{"compound": "reduced-density amorphous InGaZnO4 (ρ = 5.53 g cm⁻³)", "system": "O atom (bonded to 2 In and 2 Zn at 1.96 to 2.17 Å), melt-quench model no. 1, without defects", "method": "DFT-r2SCAN", "remark": "such values missed their lab check; a learned potential made the glass", "¹⁷O C_Q [MHz]": 3.24, "quadrupolar asymmetry parameter η_Q": 0.18}